At the PBEsol level, rutile-type O2W shows a volumetric mass density of 10.88 g/cm³, an average distance from each atom to its closest neighbor of 1.968 Å, a unit-cell edge length a of 4.966 Å, a unit-cell parameter c of 2.673 Å and a ⟨d⟩ from the W site to its 6 NNs of 2.017 Å. When O2W (monoclinic, P21/c) is measured, the density is 10.82 g/cm³ (X-ray density).

At the LDA level, wüstite (FeO) (under biaxial strain of -1% in the (001) plane) shows a volumetric mass density of 6.589 g/cm³, an average distance from each atom to its closest neighbor of 2.067 Å, a minimum distance from O to its nearest neighbors of 2.067 Å, a distance from oxygen to the furthest atom in its first coordination sphere of 2.118 Å and an out-of-plane strain ε⊥ for the (001) orientation of 1.452 %. As measured, unstrained FeO (cubic, Fm-3m) has a density of 5700 kg/m³ (298 K).

According to PBE, BFeS3 (space group R-3c) has a volumetric mass density of 3.881 g/cm³, an average distance from each atom to its closest neighbor of 1.899 Å, a unit-cell edge length a of 5.534 Å, a unit-cell parameter c of 15.76 Å and an avg. 1NN shell distance (S site) of 1.803 Å.

According to rev-vdW-DF2, AsNPbZr (space group P3m1) has a volumetric mass density of 7.198 g/cm³, an average distance from each atom to its closest neighbor of 2.438 Å, a unit-cell edge length a of 3.461 Å, a unit-cell parameter c of 8.614 Å and a ⟨d⟩ from the Zr site to its 3 NNs of 2.063 Å.

At the r²SCAN level, CO2 (space group P6_222) shows a volumetric mass density of 3.036 g/cm³, an average distance from each atom to its closest neighbor of 1.384 Å, a unit-cell edge length a of 4.246 Å, a unit-cell parameter c of 4.623 Å and a ⟨d⟩ from the C site to its 4 NNs of 1.384 Å. Experimentally, CO2 (solid, Pa-3) has a density of 1.568 g/cm³ (solid).

According to PBEsol, CdSb2Zr (space group R3m) has a volumetric mass density of 7.022 g/cm³, an average distance from each atom to its closest neighbor of 2.820 Å, a unit-cell edge length a of 4.591 Å, a unit-cell parameter c of 17.38 Å and a ⟨d⟩ from the Zr site to its 7 NNs of 3.043 Å.

According to PBE+D3(BJ), Ba3Ge (space group P6_3/mcm) has a volumetric mass density of 3.777 g/cm³, an average distance from each atom to its closest neighbor of 3.245 Å, a unit-cell edge length a of 8.069 Å, a unit-cell parameter c of 7.558 Å and a ⟨d⟩ from the Ge site to its 6 NNs of 3.245 Å.

At the PBEsol level, MnSb2Zn (space group P4/nmm) (remark: not the ground state) shows a volumetric mass density of 7.360 g/cm³, an average distance from each atom to its closest neighbor of 2.734 Å, a unit-cell edge length a of 4.147 Å, a unit-cell parameter c of 9.545 Å and a ⟨d⟩ from the Zn site to its 12 NNs of 3.086 Å.

According to PBE, AlGaS6Sc2 (space group R3) has a volumetric mass density of 3.159 g/cm³, an average distance from each atom to its closest neighbor of 2.418 Å, a unit-cell edge length a of 6.361 Å, a unit-cell parameter c of 17.05 Å and a ⟨d⟩ from the S site to its 4 NNs of 2.543 Å.

According to PBE, GaAl (space group R-3m) has a volumetric mass density of 4.610 g/cm³, an average distance from each atom to its closest neighbor of 2.882 Å, a unit-cell edge length a of 2.938 Å, a unit-cell parameter c of 13.98 Å and a ⟨d⟩ from the Ga site to its 12 NNs of 2.910 Å.

At the PBE level, KNaSbNbO6 (space group F-43m) (+1.5% biaxial strain in the (110) plane) shows a volumetric mass density of 4.769 g/cm³, an average distance from each atom to its closest neighbor of 2.161 Å, a minimum distance from O to its nearest neighbors of 1.994 Å, a distance from oxygen to the furthest atom in its first coordination sphere of 2.036 Å and an out-of-plane strain ε⊥ for the (110) orientation of -0.944 %.

According to PBEsol, CoSi2 (space group P4/mmm) has a volumetric mass density of 5.174 g/cm³, an average distance from each atom to its closest neighbor of 2.335 Å, a unit-cell edge length a of 2.696 Å, a unit-cell parameter c of 5.084 Å and a ⟨d⟩ from the Co site to its 8 NNs of 2.352 Å. In the lab, CoSi2 (fluorite, Fm-3m) shows a density of 4.94 g/cm³ (pycnometry).

At the PBE level, O2Ti (space group P6_222) shows a volumetric mass density of 2.197 g/cm³, an average distance from each atom to its closest neighbor of 1.820 Å, a unit-cell edge length a of 5.752 Å, a unit-cell parameter c of 6.320 Å and a ⟨d⟩ from the Ti site to its 4 NNs of 1.820 Å. Measurements on O2Ti (tetragonal) find a density of 4.23 g/cm³ (298 K).

According to rev-vdW-DF2, CdSnTe2 (space group P4mm) has a volumetric mass density of 6.307 g/cm³, an average distance from each atom to its closest neighbor of 2.968 Å, a unit-cell edge length a of 5.611 Å and a ⟨d⟩ from the Te site to its 4 NNs of 3.035 Å.

According to PBE+D3(BJ), WSTe (space group P63mc) has a volumetric mass density of 9.315 g/cm³, an average distance from each atom to its closest neighbor of 2.522 Å, a unit-cell edge length a of 3.319 Å, a unit-cell parameter c of 12.84 Å and a ⟨d⟩ from the W site to its 6 NNs of 2.571 Å.

At the r²SCAN level, PbTe (space group P6_3/mmc) shows a volumetric mass density of 6.451 g/cm³, an average distance from each atom to its closest neighbor of 3.179 Å, a unit-cell edge length a of 5.505 Å, a unit-cell parameter c of 6.566 Å and a ⟨d⟩ from the Pb site to its 5 NNs of 3.220 Å. As measured, PbTe (altaite, Fm-3m) has a density of 8.16 g/cm³ (293 K).

At the LDA level, dhcp Al (space group P63/mmc) shows a volumetric mass density of 2.823 g/cm³, an average distance from each atom to its closest neighbor of 2.819 Å, a unit-cell edge length a of 2.819 Å, a unit-cell parameter c of 9.224 Å and a ⟨d⟩ from the Al site to its 12 NNs of 2.821 Å. As measured, Al (phase not stated) has a density of 2.7 g/cm³ (4.2 K, 99.7% purity).

At the PBEsol level, MoWAl (space group I4mm) shows a volumetric mass density of 11.09 g/cm³, an average distance from each atom to its closest neighbor of 2.673 Å, a unit-cell edge length a of 3.228 Å, a unit-cell parameter c of 8.818 Å and a ⟨d⟩ from the W site to its 14 NNs of 2.888 Å.

At the PBE level, CuAl2-type CrSb2 (space group I4/mcm) (opposite spins on successive (100) layers) shows a volumetric mass density of 8.167 g/cm³ and an average distance from each atom to its closest neighbor of 2.826 Å. When CrSb2 (loellingite, Pnnm) is measured, the density is 7.24 g/cm³.

According to PBE, tetragonal La2CoO4 (space group I4/mmm) (spins alternating (110) planes) has a volumetric mass density of 7.127 g/cm³ and an average distance from each atom to its closest neighbor of 2.151 Å.

At the PBEsol level, Ba2O6PrSb (space group Fm-3m) (under biaxial strain of +1.6% in the (110) plane) shows a volumetric mass density of 6.611 g/cm³, an average distance from each atom to its closest neighbor of 2.239 Å, a minimum distance from Sb to its nearest neighbors of 2.016 Å, a distance from antimony to the furthest atom in its first coordination sphere of 2.038 Å and an out-of-plane strain ε⊥ for the (110) orientation of -1.389 %. In experiments on unstrained Ba2O6PrSb (Fm-3m), the density is 6.676 g/cm³.

According to PBEsol, AuLaO2 (space group P6_3/mmc) has a volumetric mass density of 8.078 g/cm³, an average distance from each atom to its closest neighbor of 2.097 Å, a unit-cell edge length a of 3.849 Å, a unit-cell parameter c of 11.79 Å and a ⟨d⟩ from the La site to its 6 NNs of 2.420 Å.

According to PBE, AlGaIn2O6 (space group R3) has a volumetric mass density of 6.367 g/cm³, an average distance from each atom to its closest neighbor of 1.974 Å, a unit-cell edge length a of 5.260 Å, a unit-cell parameter c of 13.79 Å and a ⟨d⟩ from the Al site to its 6 NNs of 1.965 Å.

According to LDA, Cd3In2SnO8 (space group Cm) has a volumetric mass density of 6.971 g/cm³, an average distance from each atom to its closest neighbor of 2.103 Å, a unit-cell edge length a of 18.21 Å, a b-axis length of 3.416 Å, a unit-cell parameter c of 6.273 Å and a lattice angle β of the conventional cell of 96.50 °.

At the PBE level, Ir2MoO8W (space group Pmmm) shows a volumetric mass density of 9.727 g/cm³, an average distance from each atom to its closest neighbor of 1.986 Å, a unit-cell edge length a of 3.039 Å, a b-axis length of 6.598 Å, a unit-cell parameter c of 6.745 Å and a ⟨d⟩ from the Mo site to its 6 NNs of 2.005 Å.

At the PBE level, MnSi2 (space group Fm-3m) shows a volumetric mass density of 4.393 g/cm³, an average distance from each atom to its closest neighbor of 2.389 Å, a unit-cell edge length a of 5.518 Å and a minimum distance from Mn to any other atom of 2.389 Å. Experimentally, MnSi2 (phase not stated) has a density of 5.24 g/cm³ (286 K).

According to PBEsol, ordered Hf0.25Zr0.75Si (space group Pmmm) has a volumetric mass density of 6.743 g/cm³, an average distance from each atom to its closest neighbor of 2.727 Å, a unit-cell edge length a of 3.877 Å, a b-axis length of 4.663 Å, a unit-cell parameter c of 7.689 Å and a ⟨d⟩ from the Zr site to its 12 NNs of 2.929 Å.

At the PBE level, Ag3InO2 (space group Pmma) shows a volumetric mass density of 6.511 g/cm³, an average distance from each atom to its closest neighbor of 2.134 Å, a unit-cell edge length a of 7.812 Å, a b-axis length of 6.306 Å, a unit-cell parameter c of 4.871 Å and a ⟨d⟩ from the Ag site to its 2 NNs of 2.100 Å.

According to PBE, AlAgCu2 (space group P2/m) has a volumetric mass density of 7.629 g/cm³, an average distance from each atom to its closest neighbor of 2.674 Å, a unit-cell edge length a of 4.499 Å, a b-axis length of 2.891 Å, a unit-cell parameter c of 4.546 Å and a lattice angle β of the conventional cell of 105.3 °.

At the r²SCAN level, wurtzite HgTe (space group P6_3mc) (under 0.5 GPa) shows a volumetric mass density of 7.741 g/cm³, an average distance from each atom to its closest neighbor of 2.837 Å and a minimum distance from Hg to any other atom of 2.837 Å. As measured, HgTe (F-43m) at ambient pressure has a density of 8.17 g/cm³.

At the PBEsol level, Ag3Au3In2 (space group Pmm2) shows a volumetric mass density of 13.08 g/cm³, an average distance from each atom to its closest neighbor of 2.861 Å, a unit-cell edge length a of 3.014 Å, a b-axis length of 9.245 Å, a unit-cell parameter c of 5.213 Å and a ⟨d⟩ from the In site to its 12 NNs of 2.971 Å.

According to PBEsol, AsGa3In4Sb6 (space group R3m) has a volumetric mass density of 5.618 g/cm³, an average distance from each atom to its closest neighbor of 2.678 Å, a unit-cell edge length a of 4.448 Å, a unit-cell parameter c of 76.28 Å and a ⟨d⟩ from the Sb site to its 4 NNs of 2.741 Å.